| Crystal | Space group | Case | Theory | Calculated band gap [eV] | experiment |
|---|---|---|---|---|---|
| Sn<sub>2</sub>PtS<sub>5</sub>Se | Cm | under biaxial strain of +2% in the (100) plane | GGA-PBE | 0.9 | - |
| K<sub>2</sub>TaNbO<sub>6</sub> | Amm2 | - | PBE0@PBE | 4.6 | KTa0.5Nb0.5O3 (alloy): band gap = 3.6 eV |
| TaCoCuAl | P4mm | - | GGA-PBEsol | 0.0 | - |
| BeZn<sub>2</sub>Se<sub>3</sub> | Immm | - | GGA-PBE | 0.0 | - |